Calculated properties

When Ti3Rh2IrGa3 [P-62m, No. 189] is calculated with r²SCAN, the Rh–Ga nearest-neighbor distance is 2.57 Å, the Ir–Ga nearest-neighbor distance is 2.58 Å and the Ti–Rh nearest-neighbor distance is 2.71 Å. When La4CoTe [C2/c, No. 15] is calculated with r²SCAN, the La–Co nearest-neighbor distance is 2.54 Å and the La–Te nearest-neighbor distance is 3.32 Å. When SnTe2 [P63mc] is calculated with r2SCAN+rVV10, the Sn–Te nearest-neighbor distance is 2.96 Å. When K2CaYbBi2 [P-4m2, No. 115] is calculated with r2SCAN+rVV10, the Ca–Bi nearest-neighbor distance is 3.19 Å, the Yb–Bi nearest-neighbor distance is 3.19 Å and the K–Bi nearest-neighbor distance is 3.57 Å. We ran r2SCAN+rVV10 on CsCl2 [I4/mmm, No. 139] and found that its shortest Cl–Cl bond length is 2.19 Å and its Cs–Cl nearest-neighbor distance is 3.41 Å. When Ag8SiTe6 [Pmn21, No. 31] is calculated with r2SCAN+rVV10, the Si–Te nearest-neighbor distance is 2.49 Å and the Ag–Te nearest-neighbor distance is 2.71 Å. When Mn2PdN [R-3m, No. 166] is calculated with r²SCAN, the Mn–N nearest-neighbor distance is 2.05 Å and the Mn–Pd nearest-neighbor distance is 2.72 Å. When Hf3Rh2Au3 [P-62m] is calculated with r²SCAN, the Hf–Rh nearest-neighbor distance is 2.70 Å and the Rh–Au nearest-neighbor distance is 2.85 Å. When VPt2Zn [P4/mmm] is calculated with r²SCAN, the Pt–Zn nearest-neighbor distance is 2.69 Å and the V–Pt nearest-neighbor distance is 2.70 Å. When BaLa2TeO7 [P21/c] is calculated with r²SCAN, the Te–O nearest-neighbor distance is 1.91 Å, the La–O nearest-neighbor distance is 2.36 Å and the Ba–O nearest-neighbor distance is 2.68 Å. When Y12Ni6Te [Im-3, No. 204] is calculated with r²SCAN, the shortest Ni–Ni bond length is 2.41 Å, the Y–Ni nearest-neighbor distance is 2.61 Å and the Y–Te nearest-neighbor distance is 3.54 Å. When Mg2InTaN4 [I-42m, No. 121] is calculated with r²SCAN, the Ta–N nearest-neighbor distance is 1.95 Å, the Mg–N nearest-neighbor distance is 2.09 Å and the In–N nearest-neighbor distance is 2.17 Å. We ran r²SCAN on antifluorite Mg2Sn [Fm-3m, No. 225] and found that its Mg–Sn nearest-neighbor distance is 2.93 Å. When Tl2SrF8 [C2/m, No. 12] is calculated with r²SCAN, the Tl–F nearest-neighbor distance is 2.24 Å and the Sr–F nearest-neighbor distance is 2.52 Å. When La3MgZn4 [R-3m, No. 166] is calculated with r²SCAN, the La–Zn nearest-neighbor distance is 3.04 Å and the Mg–Zn nearest-neighbor distance is 3.14 Å. When C10H12N2O3 [P21] is calculated with r2SCAN+rVV10, the H–O nearest-neighbor distance is 0.97 Å, the H–N nearest-neighbor distance is 1.02 Å, the C–H nearest-neighbor distance is 1.08 Å, the C–O nearest-neighbor distance is 1.23 Å and the shortest C–C bond length is 1.39 Å. We ran r²SCAN on MgAg7Zn5 [Imm2] and found that its shortest Zn–Zn bond length is 2.54 Å, its Ag–Zn nearest-neighbor distance is 2.64 Å, its shortest Ag–Ag bond length is 2.77 Å and its Mg–Ag nearest-neighbor distance is 3.12 Å. When Bi4Te3 [R-3m, No. 166] is calculated with r2SCAN+rVV10, the shortest Bi–Bi bond length is 3.05 Å and the Bi–Te nearest-neighbor distance is 3.07 Å. When Na3Bi2SbTe6 [C2/m, No. 12] is calculated with r2SCAN+rVV10, the Sb–Te nearest-neighbor distance is 3.08 Å, the Bi–Te nearest-neighbor distance is 3.14 Å and the Na–Te nearest-neighbor distance is 3.21 Å. We ran r²SCAN on Bi2InO5 [Pnma, No. 62] and found that its In–O nearest-neighbor distance is 2.09 Å and its Bi–O nearest-neighbor distance is 2.15 Å. When CsCuIBr6 [P1, No. 1] is calculated with r2SCAN+rVV10, the Cu–Br nearest-neighbor distance is 2.31 Å, the I–Br nearest-neighbor distance is 2.62 Å and the Cs–Br nearest-neighbor distance is 3.59 Å. When Sc8RhPd2 [C2/m] is calculated with r²SCAN, the Sc–Pd nearest-neighbor distance is 2.62 Å and the Sc–Rh nearest-neighbor distance is 2.72 Å. We ran r2SCAN+U on Fr2LiCrF6 [P-3m1, No. 164] and found that its Cr–F nearest-neighbor distance is 1.92 Å, its Li–F nearest-neighbor distance is 2.03 Å and its Fr–F nearest-neighbor distance is 3.21 Å. When HfTaSi [I4/mmm, No. 139] is calculated with r²SCAN, the shortest Ta–Ta bond length is 2.70 Å, the Ta–Si nearest-neighbor distance is 2.73 Å and the Hf–Si nearest-neighbor distance is 2.74 Å. When C5H8N4OS [P21/c] is calculated with r2SCAN+rVV10, the H–N nearest-neighbor distance is 1.02 Å, the C–H nearest-neighbor distance is 1.08 Å, the C–O nearest-neighbor distance is 1.24 Å, the C–N nearest-neighbor distance is 1.32 Å, the shortest C–C bond length is 1.36 Å and the C–S nearest-neighbor distance is 1.73 Å. When Mo2N [R-3m, No. 166] is calculated with r²SCAN, the Mo–N nearest-neighbor distance is 2.15 Å. We ran r²SCAN on V12GaGe3 [Pmmm, No. 47] and found that its shortest V–V bond length is 2.36 Å, its V–Ge nearest-neighbor distance is 2.64 Å and its V–Ga nearest-neighbor distance is 2.65 Å. We ran r²SCAN on Na2HgPdF8 [P2/m, No. 10] and found that its Pd–F nearest-neighbor distance is 1.91 Å, its Hg–F nearest-neighbor distance is 2.03 Å and its Na–F nearest-neighbor distance is 2.29 Å. When LaPuNI2Br [C2/m] is calculated with r2SCAN+rVV10, the Pu–N nearest-neighbor distance is 2.26 Å, the La–N nearest-neighbor distance is 2.49 Å, the Pu–Br nearest-neighbor distance is 2.98 Å, the Pu–I nearest-neighbor distance is 3.19 Å and the La–I nearest-neighbor distance is 3.26 Å. We ran r2SCAN+rVV10 on Bi2ZnO4 [C2/m, No. 12] and found that its Zn–O nearest-neighbor distance is 1.96 Å and its Bi–O nearest-neighbor distance is 2.15 Å. When Sc8Ag2In [C2/m] is calculated with r²SCAN, the Sc–Ag nearest-neighbor distance is 2.74 Å and the Sc–In nearest-neighbor distance is 3.03 Å. We ran r²SCAN on Ni7Pd [Fm-3m, No. 225] and found that its shortest Ni–Ni bond length is 2.51 Å and its Ni–Pd nearest-neighbor distance is 2.51 Å.